Task: estimate the r²SCAN+rVV10 result for the (40-1) surface of Nb2Te3 [C2/m] (ending in Te over Nb, Te, Te and Nb and, on the other side, ending in Te over Te, Nb, Te and Nb).
Answer: averaged surface energy E_surf 0.55 J/m² and directionally averaged mean tensile surface stress f 1.0 N/m

Task: estimate the r2SCAN result for GaRhHf(10-10) [P-62m, No. 189] (GaRhHf termination above Ga and, on the other side, Ga termination above Rh).
Answer: averaged surface energy E_surf 2.03 J/m² and directionally averaged mean tensile surface stress f 2.4 N/m

Task: estimate the r2SCAN result for the (211) surface of MnGa4 [Im-3m] (ending in 2 Ga over MnGa2 and, on the other side, ending in MnGa2 over 2 Ga).
Answer: averaged surface energy E_surf 1.23 J/m² and directionally averaged mean tensile surface stress f -0.4 N/m

Task: estimate the r2SCAN result for TiZrAs(101) [I4/mmm, No. 139] (Zr termination above Ti and, on the other side, As termination above Ti).
Answer: averaged surface energy E_surf 2.06 J/m² and directionally averaged mean tensile surface stress f 2.8 N/m

Q: What does r2SCAN give for the (10-10) surface of Ba6Pd2Ag [P-31m] (ending in Ba2Ag over Ba2Pd and, on the other side, ending in Ba2Pd over Ba2Pd)?
A: The averaged surface energy E_surf is 0.46 J/m² and the directionally averaged mean tensile surface stress f is 0.1 N/m.

Q: What does r2SCAN give for half-Heusler NiScSb(100) (Ni termination above ScSb and, on the other side, ScSb termination above Ni)?
A: The averaged surface energy E_surf is 1.57 J/m² and the directionally averaged mean tensile surface stress f is 0.5 N/m.

Task: estimate the r2SCAN result for CoAg2Ba2O2Se2(001) [I4/mmm, No. 139] (a half layer of Se termination above 2 Ag and, on the other side, a half layer of Se termination above Ba).
Answer: averaged surface energy E_surf 0.75 J/m², onset of empty surface states below the bulk CB edge 0.73 eV and directionally averaged mean tensile surface stress f 0.6 N/m

Q: What does r²SCAN+rVV10 give for HgAg2GeTeSe3(110) [Cm, No. 8] (a half layer of Te termination above Ag and, on the other side, a half layer of Te termination above Hg)?
A: The averaged surface energy E_surf is 0.47 J/m² and the directionally averaged mean tensile surface stress f is 0.2 N/m.

Q: What does r2SCAN give for GaPd5As(100) [P4/mmm, No. 123] (Pd3As termination above Pd2Ga and, on the other side, Pd2Ga termination above Pd3As)?
A: The averaged surface energy E_surf is 1.34 J/m² and the directionally averaged mean tensile surface stress f is 1.2 N/m.

Task: estimate the r2SCAN result for the (10-11) surface of PuS [R-3m] (ending in S over Pu and, on the other side, ending in Pu over S).
Answer: averaged surface energy E_surf 1.62 J/m² and directionally averaged mean tensile surface stress f 0.0 N/m

Task: estimate the r2SCAN result for MgCu2SiSe2S2(113) [Fmm2, No. 42] (Cu termination above S and, on the other side, Se termination above Si).
Answer: averaged surface energy E_surf 0.52 J/m², onset of empty surface states below the bulk CB edge 0.37 eV and directionally averaged mean tensile surface stress f 0.3 N/m

Q: What does r2SCAN give for the (001) surface of Sc9Te2 [Cmc21] (ending in Sc over ScTe2, 2 Sc, Sc, Sc, 2 Sc and Sc)?
A: The averaged surface energy E_surf is 0.91 J/m² and the directionally averaged mean tensile surface stress f is 0.3 N/m.

Q: What does r2SCAN give for ThCr2Si2-type Co2LaSi2(001) (Si termination above 2 Co and, on the other side, La termination above Si)?
A: The averaged surface energy E_surf is 1.42 J/m² and the directionally averaged mean tensile surface stress f is 1.1 N/m.

Task: estimate the r²SCAN+rVV10 result for the (103) surface of La7GaBi2N2 [I4/mmm] (ending in La over N, La, Bi, La and La and, on the other side, ending in Bi over La, La, Ga and N).
Answer: averaged surface energy E_surf 1.06 J/m² and directionally averaged mean tensile surface stress f 1.0 N/m

Task: estimate the r2SCAN result for C14 Be2W(10-11) (WBe termination above Be and, on the other side, W termination above 2 Be).
Answer: averaged surface energy E_surf 3.65 J/m² and directionally averaged mean tensile surface stress f 2.6 N/m

Q: What does r²SCAN+rVV10 give for InS(0001) [R3m, No. 160] (S termination above In)?
A: The averaged surface energy E_surf is 0.13 J/m², the cleavage energy per unit area is 16.4 meV Å⁻² and the directionally averaged mean tensile surface stress f is 0.1 N/m.